Calculated properties

When Cu2MoBr6 in R-3 is calculated with r²SCAN+D4, the theoretical density is 4.99 g/cc, the formation energy ΔEcp relative to the most competing phases is 48 meV atom⁻¹ and the density of states at the Fermi level is 0.61 per eV per atom. We ran r²SCAN+rVV10, harmonic on Mg3HgTe4 in P-43m and found that its minimum optical phonon frequency at q = 0 (r2SCAN, imaginary given as negative) is 31 cm-1, its largest vibrational wavenumber at the Brillouin-zone centre (r2SCAN, LO shift omitted) is 271 cm-1, its r2SCAN frequency of the softest cell-doubling mode (imaginary shown as negative) is 24 cm-1, its r2SCAN most negative phonon frequency (0 if no imaginary modes) is 0 cm-1, its phonon cutoff frequency from r2SCAN is 285 cm-1 and its average phonon frequency (r2SCAN) is 141 cm-1. We ran derived from a search for surface states (r²SCAN) on CaSnO3 in Pnma (remark: may differ on a face or cut of like energy) and found that its semi-local surface gap normalised to the bulk value, Eg,surf/Eg,bulk is 59 %. When the zirconium nickel antimonide ZrNi15Sb4 in #123 is calculated with r2SCAN, the ΔEf is -0.14 eV per atom. When a neutral Fe vacancy in zirconium iron silicide ZrFeSi in #62 (Fe-rich limit) is calculated with r2SCAN, the energy of formation is 1.97 eV. We ran learned potential, on a structure that it relaxed and DFT didn't on the (113) face of Fe-Ni compound Fe5Ni7 in #123 (slab: large) and found that its MLIP adsorption energy of H (MLIP-relaxed structure, no DFT relaxation) is -0.58 eV, its MLIP adsorption energy of S (MLIP-relaxed structure, no DFT relaxation) is -2.06 eV and its ΔE_H* − ΔE_S* (ML potential, geometry relaxed by the same potential and not by DFT) is 1.48 eV. When Ca4AuZr3V8O32 in #8 is calculated with r2SCAN, the theoretical density is 4.19 g/cc, the formation energy ΔEcp relative to the most competing phases is 66 meV atom⁻¹ and the cohesion energy is 6.04 eV per atom. We ran r2SCAN on the (10-11) face of Ca-Pd-Au compound Ca2Pd5Au12 in #166 (remark: on (10−11), next to Pd) and found that its r2SCAN activation energy for dissociation of adsorbed H2 is 0.32 eV and its r2SCAN transition-state energy for H2 dissociation is -0.12 eV. When NdIr2 in Fd-3m is calculated with r2SCAN (remark: 4f moments left out), the net magnetization is 0.00 μB/atom. Experiment gives it a saturation moment per atom of 0.533 μB (MgCu2 type, 0 K). We ran HSE06 on CaSiO3 in Imma and found that its computed smallest direct band-gap energy Eg,dir is 6.04 eV, its theoretical density is 4.25 g/cc and its formation energy ΔEcp relative to the most competing phases is 225 meV atom⁻¹. Experiment gives CaSiO3 (monoclinic) a density of 2.92 g/cm³ (298 K). We ran r²SCAN+rVV10 on tetragonal CdP2 and found that its shear modulus μ is 29 GPa and its E is 77 GPa. When the (010) surface of La2Ti2O7 in Cmc21 is calculated with r2SCAN, the ionization potential (IP) is 6.75 eV. We ran HSE06 on Tl4SiS4 in #9 and found that its computed smallest direct band-gap energy Eg,dir is 2.68 eV and its computed energy gap including spin-orbit interaction is 2.19 eV. Measurements on Tl4SiS4 (phase not stated) find a band gap of 2.2 eV. When Ag7CuCr8Hf8S32 in #42 (gap: HSE06, wavelength: 589, thickness: 500) is calculated with r²SCAN with independent particles and HSE06's gap, at long wavelengths, the static refractive index in the independent-particle approximation is 2.90 and the long-wavelength birefringence in the independent-particle approximation is 0.048. When SbSe2 in #12 is calculated with r²SCAN+D4, the shear modulus μ is 13 GPa and the E is 33 GPa. We ran r2SCAN on the (102) face of Ru-Al compound RuAl4 in #114 and found that its surface energy is 1.48 J/m2. When the (210) face of potassium chloride KCl is calculated with r2SCAN, the surface energy is 0.24 J/m2. In experiments on KCl (Fm-3m), the surface energy is 0.11 J/m² (298 K). We ran r²SCAN+rVV10 on WIn31Sn16S16 in P2 and found that its ΔEf is -0.23 eV per atom. When Sr2CuCrO3S in P4/nmm is calculated with r²SCAN+rVV10, with faces that a learned potential relaxed and DFT didn't, the formation energy of a 5 nm nanoparticle from MLIP-relaxed slabs (no DFT relaxation) is -2.222 eV per atom. We ran r2SCAN on the Ba-Pt compound Ba8Pt5 in #38 and found that its computed band gap is 0.00 eV. When the rhodium tin antimonide Rh4SnSb3 in #6 is calculated with r2SCAN, the shear modulus μ is 62 GPa and the E is 164 GPa. We ran HSE06 on the potassium uranium fluoride K2UF6 in #189 and found that its computed smallest direct band-gap energy Eg,dir is 3.57 eV and its computed energy gap including spin-orbit interaction is 3.24 eV. We ran r2SCAN on BaGeO3 in P212121 and found that its theoretical density is 5.02 g/cc, its formation energy ΔEcp relative to the most competing phases is 15 meV atom⁻¹ and its cohesion energy is 5.37 eV per atom. Measurements on BaGeO3 (hexagonal) find a density of 4.73 g/cm³. When Al32O in P-43m (no spin) is calculated with r2SCAN, the V/N is 15.8 Å3/atom.